Calculated properties

orthorhombic In2AlPSb2 (F222, No. 22) was studied in r2SCAN meta-GGA (remark: doubtful: it includes the strain energy of another functional's geometry), where its ΔE_f equals 0.07 eV per atom.
Within SevenNet-l3i5 (machine-learned potential), trigonal barium magnesium copper arsenide (Ba3Mg2Cu2As4) (P-3m1, No. 164) is found to have a ΔE_f of -0.86 eV per atom.